| Formula | Symmetry | experiment | Functional | Result |
|---|---|---|---|---|
| TlYTe₂ | I4/mcm | TlYTe2 (α-NaFeO2 type, R-3m): density 6.49 g/cm³ (X-ray density) | DFT-r2SCAN | volumetric mass density 6.305 g/cm³; average nearest-neighbor distance ⟨dNN⟩ 3.159 Å; lattice parameter along the a axis 8.565 Å; unit-cell parameter c 7.877 Å; average Y-site bond length (4 nearest neighbors) 2.980 Å |
| indium monotelluride | R3m | InTe (tetragonal, I4/mcm): density 6.29 g/cm³ | PBE+D3(BJ) | volumetric mass density 5.792 g/cm³; average nearest-neighbor distance ⟨dNN⟩ 2.815 Å; lattice parameter along the a axis 4.307 Å; unit-cell parameter c 25.96 Å; average Te-site bond length (3 nearest neighbors) 2.852 Å |
| Ruddlesden-Popper Sr₂HfO₄ | I4/mmm | - | DFT-PBE | volumetric mass density 6.388 g/cm³; average nearest-neighbor distance ⟨dNN⟩ 2.173 Å; lattice parameter along the a axis 4.115 Å; unit-cell parameter c 12.83 Å; average Hf-site bond length (6 nearest neighbors) 2.072 Å |
| Ag₆S₂HCl | C2 | - | DFT-PBEsol | volumetric mass density 6.695 g/cm³; cell parameter along the b axis 6.459 Å; unit-cell parameter c 8.414 Å; lattice angle β of the conventional cell 93.99 degrees; average distance from the Ag site to its first coordination shell 2.363 Å |
| Hf3Nb2WN6 | Cmmm | - | DFT-PBEsol | volumetric mass density 12.63 g/cm³; average nearest-neighbor distance ⟨dNN⟩ 2.201 Å; lattice parameter along the a axis 4.414 Å; cell parameter along the b axis 13.26 Å; unit-cell parameter c 4.441 Å; average Hf-site bond length (6 nearest neighbors) 2.213 Å |
| Sn₂GePb | P3m1 | - | DFT-PBE | volumetric mass density 6.159 g/cm³; average nearest-neighbor distance ⟨dNN⟩ 2.769 Å; lattice parameter along the a axis 4.585 Å; unit-cell parameter c 7.659 Å; average Pb-site bond length (4 nearest neighbors) 2.912 Å |
| CrReO₆ | P4mm | - | DFT-PBEsol | volumetric mass density 5.468 g/cm³; average nearest-neighbor distance ⟨dNN⟩ 1.746 Å; lattice parameter along the a axis 5.129 Å; unit-cell parameter c 3.858 Å; average Re-site bond length (5 nearest neighbors) 1.841 Å |
| Cs₂PbGeCl₆ | P4/mmm | - | DFT-PBE | volumetric mass density 3.680 g/cm³; average nearest-neighbor distance ⟨dNN⟩ 2.937 Å; lattice parameter along the a axis 5.570 Å; unit-cell parameter c 11.03 Å; average Cl-site bond length (2 nearest neighbors) 2.776 Å |